## am-Al2O3 with a surface OH concentration of 7.2 per nm², C atom (bonded to 3 H and C; one of 2 alike) of intact adsorbed HNEt2, coverage 0.90 per nm²
r²SCAN ΔSCF on r²SCAN+rVV10 geometries results
remark: one small patch, and a learned potential made the glass; the surface is metastable, as it has a lower form
core-level C 1s binding energy (from the vacuum level of the adsorbate-free surface, calibrated to one measured line): 290.38 eV

## Al-substituted Pd(111) (one host atom replaced in the top layer)
rev-vdW-DF2 results
remark: this method missed its lab check on pure metals
substitution energy (Al taken from solid Al, Pd returned to solid Pd): -2.70 eV
segregation energy (from the like site 4.5 Å deep, negative if this site is favored): 0.15 eV

## reaction Ir(EtCp)(chd)(g) + 69/2 N2O(g) → Ir(s) + 13 CO2(g) + 69/2 N2(g) + 17/2 H2O(g), chd: 1,3-cyclohexadiene
optB88-vdW//rev-vdW-DF2 results
remark: this method missed its lab check, putting depositions too far uphill
electronic reaction energy: -84.64 eV
reaction free energy with each gas at 1 bar (200 °C): -101.01 eV
reaction free energy with each gas at 1 bar (300 °C): -104.10 eV
reaction free energy with each gas at 1 bar (400 °C): -107.25 eV

## *Rh(CH2CHCH) → *Rh + *CH2CHCH on Rh(211)
rev-vdW-DF2 results
remark: the saddle has no imaginary mode on a rigid slab
Rh-C distance in the transition state (breaking bond): 2.85 Å
net Bader charge on the adsorbate in the transition state: -0.29 e
zero-point correction to the forward barrier: -0.03 eV

## the reaction Nb(CH3)3Cl2* + Si* → Nb(CH3)3Cl* + SiCl* on Si-terminated NbSi2(10-12)
harmonic transition-state theory on r²SCAN+rVV10//rev-vdW-DF2 results
remark: the same calculation in rev-vdW-DF2 missed its lab check on barriers; the saddle has no imaginary mode on a rigid slab
log10 of the forward rate constant in s⁻¹ (200 °C, per site at unit coverages): 7.5
log10 of the forward rate constant in s⁻¹ (300 °C, per site at unit coverages): 8.4
log10 of the forward rate constant in s⁻¹ (400 °C, per site at unit coverages): 9.0
log10 of the backward rate constant in s⁻¹ (300 °C, per site at unit coverages): 0.4

## wurtzite Al0.67Sc0.33N with Mg on 6.25% of the cation sites and compensating vacancies on 2.08% of the N sites, stress-free, one quasi-random Al29Sc16Mg3N47 cell, single domain
r²SCAN+rVV10 results
remark: not checked against measurements
piezoelectric constant e33: 2.67 C/m²
piezoelectric constant e31: -0.68 C/m²
piezoelectric constant e15: -0.26 C/m²
piezoelectric constant e31,f of a clamped film: -2.52 C/m²

## bare (110) face of RuAl, Al atom (in C4H10AlO; bonded to O and C, and to 2 Ru of the surface) of reacted AlMe2(OiPr) (split into C4H10AlO (on Al and Ru) and CH3 (on Ru)), coverage 1.00 per nm²
PBEsol ΔSCF on r²SCAN+rVV10 geometries results
remark: its lab check passed, but had no case like this; other products may be lower
core-level Al 2p3/2 binding-energy shift (relative to the substrate's own line): 0.76 eV

## In2O3 (Ia-3) with Ta on 6.25% of the In sites (1.9×10²¹ cm⁻³), periodic array of neutral dopants, site beside 6 O, at the undoped r2SCAN lattice, site symmetry 2, no spin-orbit coupling
HSE06 on r²SCAN geometries results
remark: not checked against measurements
computed band gap of the undoped host: 2.587 eV

## amorphous InGaZnO4 cooled from the melt at 3 K/ps, Ga atom (neighbours O at 1.87, 1.89, 1.93 and 2.01 Å; H at 1.71 Å; nearest metal Zn at 2.75 Å; 1.71 Å from the defect) at an O vacancy holding one H (charge +1; as H on metal; the missing O was bonded to 1 In, 1 Ga and 2 Zn; nearest metals Zn at 1.7 Å, Zn at 1.8 Å, Ga at 2.1 Å, In at 3.0 Å and Zn at 3.2 Å)
LAK ΔSCF on r²SCAN geometries results
remark: not checked against measurements; a learned potential made the glass; includes a lasting rearrangement of the glass; without the cell's charged background, about 0.2 eV higher per unit of positive charge
core-level Ga 2p binding-energy shift (relative to its element's mean in the defect-free film): 0.24 eV

## N on O's site in amorphous In-Zn oxide (In:Zn = 1:3), at an O site originally bonded to Zn at 1.93 Å, Zn at 2.02 Å, Zn at 2.03 Å, In at 2.11 Å
HSE06 (relaxed in HSE06) results
remark: a learned potential made the glass; not checked against measurements, and a related check on crystals missed; one site in one model
transition level below conduction band (+1/0): 0.62 eV
transition level below conduction band (0/-1): 0.76 eV
transition level above valence band (+1/-1): 1.43 eV
transition level above valence band (+1/0): 1.50 eV
transition level above valence band (0/-1): 1.36 eV

## cyclo[C(CHCH2)CHCH(O)CHCHCH](ads) + O(ads) → cyclo[C(CCH2)CHCH(O)CHCHCH](ads) + OH(ads) on Mo(111)
rev-vdW-DF2 results
C-H distance in the transition state (breaking bond): 1.49 Å
H-O distance in the transition state (forming bond): 1.25 Å
magnitude of the transition state's imaginary frequency (rigid slab): 1515 cm-1
net Bader charge on the adsorbate in the transition state: -2.93 e
zero-point correction to the forward barrier: -0.13 eV

## gas-phase dissociative ionization e⁻ + c-C6H12 → C6H11 (SMILES [CH]1CCCCC1) + H⁺ + 2 e⁻, parent molecule: cyclohexane
B2GP-PLYP-D3(BJ)//ωB97X-D3(BJ) results
remark: this method's mean absolute error is over its lab check's limit
thermochemical threshold energy at 0 K: 17.67 eV

## normal-density SiO2 continuous random network generated by bond switching, one H2O molecule, at one cell's lowest site, centred 2.67 Å from the nearest atom of the undisturbed glass, closest contact H to O 1.87 Å, at rest
r²SCAN+rVV10 results
remark: the glass is a bond-switching model
Bader charge of the molecule: -0.01 e
longest bond length in the molecule: 0.972 Å
largest displacement of an atom of the glass: 0.16 Å
strain energy of the glass: 0.07 eV

## Gd-Ta co-doped m-ZrO2 (P21/c), 6.25 cat% Gd and 6.25 cat% Ta, stress-free, one quasi-random Zr28Gd2Ta2O64 cell
r²SCAN+rVV10 results
effective coordination number of Gd: 6.8
mean bond length of Gd: 2.282 Å
effective coordination number of Zr: 6.7
mean bond length of Zr: 2.143 Å
effective coordination number of Ta: 6.6
mean bond length of Ta: 2.046 Å

## amorphous Si44O66 cell representing SiOₓ at x = 1.5, one H2O molecule, at one cell's bottleneck, in a ring of 7 Si and 6 O atoms, centred 1.92 Å from the nearest atom of the undisturbed glass, closest contact H to O 1.60 Å
PBE0-D3(BJ) on r²SCAN+rVV10 geometries results
remark: not checked against measurements; the glass is a bond-switching model
barrier to permeation (highest point of the easiest path through the glass, relative to the free gas): 0.30 eV
barrier to diffusion (highest point of the easiest path through the glass, relative to the lowest site): 0.85 eV

## Ca3Ga5 (Cmcm), r2SCAN structure, axes a < b < c
DFT-r2SCAN results
mean Fermi velocity: 5.64 ×10⁵ m/s

## surface formed by adsorbing 3.1 HF per nm² on fluorinated rutile SnO2(110) with terminal and bridging F coverages of 4.7 and 4.7 nm⁻², respectively, reaction HF(g) → HF(surface, split or whole), 1.29 nm² cell
rev-vdW-DF2//r²SCAN+rVV10 results
remark: not checked against measurements; a rebuilt layer, which a real surface needn't reach; sensitive to the slab's thickness
mean reaction energy (from zero up to this coverage): -0.48 eV
mean reaction energy (from 1.6 per nm² up to this coverage): -0.61 eV

## amorphous indium zinc oxide (In:Zn = 1:5 in atomic ratio) with interstitial hydrogen, 150-atom sample no. 3, Fermi level at the conduction band minimum, against ½H2
DFT-HSE06 results
remark: a learned potential made the glass; the activation energy is too high, to judge by measurements
lowest formation energy plus long-range migration barrier (charge +1): 0.13 eV

## gas-phase ion-pair formation e⁻ + MoMeCl3 → MoCl3⁻ + CH3⁺ + e⁻
B2GP-PLYP-D3(BJ)//ωB97X-D3(BJ) results
remark: not checked against measurements
thermochemical threshold energy at 0 K: 9.70 eV

## wurtzite ZnO:Mg with 25% cation substitution and Mg columns running along the c axis, stress-free, Zn36Mg12O48 cell
DFT-r2SCAN results
remark: the same calculation in r2SCAN+rVV10 missed its lab check
optical permittivity perpendicular to c: 3.77
optical permittivity along c: 3.85

## reaction Ru(CH3)Cp(CO)2* + O* → Ru(CH2)Cp(CO)2* + OH* on Ru(0001)
optB88-vdW//rev-vdW-DF2 results
remark: the same calculation in rev-vdW-DF2 missed its lab check
activation barrier from the separately adsorbed reactants: 1.41 eV

## bare Au(111), ordered monolayer of the thiol C11H25NS (R-SH → RS* + ½ H2, R = 11-aminoundecyl)
rev-vdW-DF2 results
remark: not checked against measurements; without the metal adatoms that real thiolates bind; without the herringbone reconstruction; a small difference, which magnifies errors
reaction energy per added molecule (on going from 3.92 to 4.58 per nm², negative if favourable): -1.6 eV
reaction energy per added molecule (on going from 4.58 to 5.49 per nm², negative if favourable): -0.7 eV

## bare (111)-oriented copper surface, ordered monolayer of the carboxylic acid C3H6O2 (R-COOH → RCOO* + ½ H2, R = ethyl), 5.21 molecules per nm², 2 per cell
rev-vdW-DF2 results
remark: this kind of calculation missed its lab check; such changes were mostly too negative
change in work function on coating: -1.04 eV

## HfO2 on Al2O3 (both amorphous), Hf atom (bonded to 5 O at 2.03 to 2.31 Å; 2.1 Å from the defect's centre; 2.8 Å into the amorphous HfO2 from the interface) at an O vacancy (charge -1; spin moment 1 μB; 1.7 Å into the amorphous HfO2 from the interface) in a stack
HSE06 ΔSCF results
remark: atoms' shifts narrowly missed their lab check; one small model of the interface; the mean of any spin-split line; includes a wider rearrangement of the stack; the frozen core made Hf's shifts 21% too large in test molecules
core-level Hf 4f binding-energy shift (relative to the mean line inside the amorphous HfO2 without the defect): -1.25 eV

## amorphous TiO2 with 4.1 OH per nm², carrying the product of O-H* + MoF6 → O-MoF5* + HF (with that O pulled off the surface in the product's settled form), reaction MoOF5* + H2 → MoHOF4* + HF, 1.46 nm² cell
rev-vdW-DF2//r²SCAN+rVV10 results
remark: not checked against measurements; one patch of a glass that a learned potential made; the adsorbed and transition states count from slightly different forms of the surface; the precursor's own reaction is doubtful; the reference surface relaxed to a lower form; the surface rearranged as it relaxed
activation barrier (from the adsorbed state): 1.48 eV

## decomposition of adsorbed CH2 to adsorbed CH and adsorbed H on the nitrogen-terminated (10-11) face of ε-TaN
r²SCAN+rVV10//rev-vdW-DF2 results
remark: not checked against measurements
reaction energy (each species adsorbed separately): -0.84 eV

## N_O defect in a-In-Ga-Zn-O with a cation ratio of In:Ga:Zn = 2:3:1, at an O site originally bonded to Ga at 1.83 Å, Ga at 1.87 Å, In at 2.16 Å, Fermi level at the conduction band minimum, against ½N2 and ½O2
DFT-HSE06 results
remark: a learned potential made the glass; not checked against measurements, and a related check on crystals missed; a single hole may be bound too weakly; one site in one model
formation energy (charge 0): 4.90 eV

## bare W(110), reaction [C3H8N]* + HfCl4 → Cl* + [C3H8N]HfCl3* at a full inhibitor layer of trimethylamine (bound by NMe3 → C3H8N* + ½ H2; 3.4 per nm²), 1.48 nm² cell
rev-vdW-DF2//r²SCAN+rVV10 results
remark: not checked against measurements; includes a rearrangement of the surface; the top may be a constrained point on the way into the layer
transition-state energy (relative to the separated reactants): 0.23 eV
activation barrier (from the adsorbed state): 0.65 eV

## diamond cubic Si (Fd-3m), Ga on Si's site next to interstitial C, in its lowest form at each charge
DFT-HSE06 results
change in formation energy at a hydrostatic volume change of -1.5% (charge -1, Fermi level at the valence band top): 93 meV
change in formation energy at a hydrostatic volume change of +1.5% (charge -1, Fermi level at the valence band top): -95 meV
change in formation energy at -2% biaxial strain in the (001) plane in the most favourable orientation (charge -1, Fermi level at the valence band top): -331 meV
change in formation energy at +2% biaxial strain in the (001) plane in the most favourable orientation (charge -1, Fermi level at the valence band top): -531 meV
change in formation energy at -1% strain under uniaxial stress along [110] in the most favourable orientation (charge -1, Fermi level at the valence band top): -187 meV
change in formation energy at +1% strain under uniaxial stress along [110] in the most favourable orientation (charge -1, Fermi level at the valence band top): -159 meV

## a-InGaZnO (In:Ga:Zn = 1:1:2), O atom (bonded to 1 In and 3 Zn; 3.02 Å from the defect) at an O vacancy holding one H (charge +1; as H on metal; the missing O was bonded to 2 In and 2 Zn; nearest metals Zn at 1.9 Å, In at 2.1 Å, In at 2.5 Å, Zn at 3.0 Å and Ga at 3.4 Å)
LAK on r²SCAN geometries results
remark: such values missed their lab check; a learned potential made the glass; the sign means little, as η is near 1
quadrupole coupling C_Q of ¹⁷O: 1.10 MHz

## amorphous In-Ga-Zn oxide (In:Ga:Zn = 4:1:1), O atom (bonded to 2 In, 1 Ga and 1 Zn at 1.98 to 2.21 Å), defect-free, quenched sample 4
LAK on r²SCAN geometries results
remark: such values missed their lab check; a learned potential made the glass
quadrupole coupling C_Q of ¹⁷O: -2.38 MHz

## gas-phase electron–SnCl2(NH3) collision process yielding the SnCl(NH3)⁺ fragment ion, a neutral Cl atom and 2 free electrons
PBE0-D3(BJ)//ωB97X-D3(BJ) results
remark: not checked against measurements
thermochemical threshold energy at 0 K: 10.30 eV